DFT results

Within r2SCAN+U, SrV2O5 (space group Pmmn) is found to have a volume per atom of 13.3 A^3/atom.
Within PBEsol+DMFT at 600 K with a fixed double counting, paramagnetic, TaNiTe5 (space group Cmcm) is found to have a DMFT spectral gap in the paramagnetic state of 0.0 eV, a DMFT mass renormalization of 1.10, an electronic specific heat coefficient γ per formula unit from dynamical mean-field theory of 4.3 mJ/(mol K²), a maximum instantaneous local moment along a single axis (DMFT) of 1.00 μB and a maximum persistent local moment μ_loc (one Cartesian component, paramagnetic DMFT) of 0.10 μB.
Within r2SCAN, magnesite (magnesium carbonate) is found to have a ρ_calc of 3.02 g/cm^3, a decomposition energy ΔEd (compound minus competing phases) of -150 meV per atom and a cohesive energy of 5.78 eV atom⁻¹. Experiment gives it a density of 3.01 g/cm³ (magnesite, from X-ray cell) and a cohesive energy of 2725 kJ/mol (standard enthalpy of atomisation).
ZnIn2SnP4 (space group I-4) was studied in r2SCAN, where its ρ_calc equals 4.62 g/cm^3, its decomposition energy ΔEd (compound minus competing phases) equals 3 meV per atom and its cohesive energy equals 3.21 eV atom⁻¹.